Simulation summary

methyl-functionalized amorphous SiO₂ (model of SiOCH) with 2.8 Si-CH₃/nm² and 1.4 OH/nm², 1-octanethiol adsorbed, 2.90 nm² cell by transition-state theory on rev-vdW-DF2//r²SCAN+rVV10 (remark: not checked against measurements; one patch of a glass that a learned potential made; the slab may have a lower form) => activation energy for molecular desorption from the Arrhenius equation at 250 °C 0.73 eV, log10 of the rate coefficient for molecular desorption in s⁻¹ at 150 °C 10.1, log10 of the rate coefficient for molecular desorption in s⁻¹ at 250 °C 11.7, log10 of the rate coefficient for molecular desorption in s⁻¹ at 350 °C 12.8
amorphous Si₃N₄, surface groups: 4.3 NH₂/nm² + 4.3 NH/nm², 1,2-ethanedithiol adsorbed, 1.16 nm² cell by transition-state theory on ωB97M-V//r²SCAN+rVV10 (remark: not checked against measurements; one patch of a glass that a learned potential made; the slab has a lower form) => activation energy for molecular desorption from the Arrhenius equation at 250 °C 0.71 eV, log10 of the rate coefficient for molecular desorption in s⁻¹ at 150 °C 8.0, log10 of the rate coefficient for molecular desorption in s⁻¹ at 250 °C 9.7, log10 of the rate coefficient for molecular desorption in s⁻¹ at 350 °C 10.7, log10 of the rate coefficient for molecular desorption in s⁻¹ at 450 °C 11.5